Calculated properties

r²SCAN gives KLaHfO4 [P4/nmm] a crystallographic density D_x of 6.16 g cm⁻³, an energy above the convex hull of competing phases of 14 meV/atom and a cohesion energy of 6.55 eV per atom.
r²SCAN+rVV10 gives SrPd2Si2 [I4/mmm] a crystallographic density D_x of 6.47 g cm⁻³, an energy above the convex hull of competing phases of -18 meV/atom, a cohesion energy of 4.86 eV per atom and a N(E_F) of 0.54 per eV per atom.
r²SCAN predicts that antimony oxychloride [P2_1/c] has a crystallographic density D_x of 4.48 g cm⁻³, an energy above the convex hull of competing phases of 27 meV/atom and a cohesion energy of 3.49 eV per atom.
GGA-PBE predicts that LaZrBi [P4/nmm] has a crystallographic density D_x of 8.21 g cm⁻³, an energy above the convex hull of competing phases of 107 meV/atom, a cohesion energy of 4.92 eV per atom and a N(E_F) of 0.98 per eV per atom.
r²SCAN predicts that Zn4B6O13 [I-43m] has a crystallographic density D_x of 4.27 g cm⁻³, an energy above the convex hull of competing phases of -39 meV/atom and a cohesion energy of 5.78 eV per atom.
r²SCAN predicts that CoSn2Ge [Cmce] has a crystallographic density D_x of 8.07 g cm⁻³, an energy above the convex hull of competing phases of 153 meV/atom, a cohesion energy of 3.68 eV per atom and a N(E_F) of 0.37 per eV per atom.
r²SCAN+rVV10 predicts that BiCdO2Cl [C2/m] has a crystallographic density D_x of 6.49 g cm⁻³ and a cohesion energy of 3.42 eV per atom.
When AgBiTe2 (room-temperature phase, hexagonal) is measured, the density is 8.3 g/cm³ (298 K, not thermodynamically stable, X-ray). r²SCAN+rVV10 gives silver bismuth telluride [R-3m] a crystallographic density D_x of 8.18 g cm⁻³, an energy above the convex hull of competing phases of 13 meV/atom and a cohesion energy of 2.87 eV per atom.